Calculated properties

Crystal; Space group; Case; Method; Remark; Result
Pd3S; Cmcm; -; DFT-r2SCAN; -; "Im ε_inter at ħω = 3 eV 11; Im ε_inter at ħω = 5 eV 5.9"
BaLa4Se5; C2/m; -; r²SCAN+rVV10; -; "mean net atomic charge of Ba from Bader analysis 1.27 e; mean net atomic charge of La from Bader analysis 1.57 e; mean net atomic charge of Se from Bader analysis -1.51 e"
La3Ir2Al4; C2/m; 193Ir Mössbauer effect; DFT-r2SCAN; -; Ir isomer shift relative to Ir metal 0.94 mm/s
Sr7Sn3O2; Cmmm; -; DFT-r2SCAN; -; "optical reflectivity R at 450 nm 33 %; optical reflectivity R at 550 nm 39 %; optical reflectivity R at 633 nm 36 %; optical reflectivity R at 650 nm 36 %"
Li2NdErSe4; P2/m; -; DFT-r2SCAN; -; "m*_DOS (electrons) 0.78 m0; conduction-band effective DOS at 300 K 1.7e+19 cm^-3; energy difference between the first and second conduction bands 0.06 eV; hole effective mass 0.77 m0; hole density-of-states effective mass 1.9 m0; effective density of states in the valence band at 300 K 6.7e+19 cm^-3"
SrMoF6; C2/m; -; r²SCAN+U shifted to the HSE06 gap; -; "calculated optical absorption onset relative to E_g 2.31 eV; direct optical absorption onset E_onset at 10 μm⁻¹ 6.10 eV; direct-transition absorption coefficient α(589 nm) 0.00 per μm; theoretical maximum power conversion efficiency of a 0.5 μm thick solar cell from direct absorption 0.1 %"
strontium orthoborate; R-3c; -; r²SCAN with spin–orbit coupling; -; "spin splitting of the valence band 0.00 meV; valence-band spin-splitting coefficient α 0.00 eV Å; energy separation of the spin-split conduction bands 0.00 meV; conduction band spin splitting parameter α_c 0.00 eV Å"
Ca3AgGa3Ge2; P-62m; -; DFT-r2SCAN; -; "unscreened intraband plasma energy 3.38 eV; lowest unscreened intraband plasma energy over electric-field directions 3.20 eV; lowest bulk plasmon energy 13.33 eV; solar absorptance α_s (opaque) 42 %; fraction of daylight transmitted by a 10-nm-thick film 14 %; width of the hyperbolic frequency range 0.02 eV"
ordered Sr0.5Ca0.5F2; I4_1/amd; -; DFT-r2SCAN; -; "mean net atomic charge of Sr from Bader analysis 1.71 e; mean net atomic charge of Ca from Bader analysis 1.70 e; mean net atomic charge of F from Bader analysis -0.85 e"
ZrNb3C4; Cmmm; -; DFT-r2SCAN; metallic, and in good metals electrons carry most of the heat; "Wiedemann–Franz estimate of the electron thermal conductivity in PBEsol at 300 K 34 W m-1 K-1; K/G 1.41; longitudinal wave velocity 8.72 km s⁻¹; transverse sound velocity 5.26 km s⁻¹; average sound speed v_avg 5.82 km s⁻¹; T_D 764 K; theoretical minimum κ_L 2.1 W m-1 K-1"
Rb3TmY2Se6; C2/m; -; r²SCAN+rVV10; -; volume per atom 30 A^3/atom
SrAcTcN4; P2_1/m; -; DFT-r2SCAN; -; "shear elastic modulus 15.0 GPa; E-modulus 40.9 GPa; transverse contraction ratio 0.37; density ρ 6.15 g/cc; modulus of hydrostatic compression 38.9 GPa; universal elastic anisotropy index 8.7"
Ca2AgAu3Zn4; P-4m2; -; DFT-r2SCAN; -; "Drude plasma energy ħΩ_p 5.26 eV; √⟨v_F²⟩ 7.27 ×10⁵ m/s; ρ_0 × λ 14.0 ×10⁻¹⁶ Ω m²; minimum plasma energy ħω_p 4.20 eV; maximum plasma frequency 5.72 eV; ρ_0λ along the best axis 11.7 ×10⁻¹⁶ Ω m²"
CaAgAu; Pnma; -; DFT-r2SCAN; -; "width of the hyperbolic frequency range 0.00 eV; average imaginary part of the interband relative permittivity (800–2500 nm) 31"
ordered Ba2.5Sr2.5In; C2/m; -; DFT-r2SCAN; metallic, and in good metals electrons carry most of the heat; "K/G 2.01; longitudinal wave velocity 2.42 km s⁻¹; transverse sound velocity 1.33 km s⁻¹; average sound speed v_avg 1.48 km s⁻¹; T_D 119 K; theoretical minimum κ_L 0.21 W m-1 K-1"
C3H7BaN3O3S3; P2_1/c; -; r²SCAN+rVV10; -; ΔE_f -0.7 eV/atom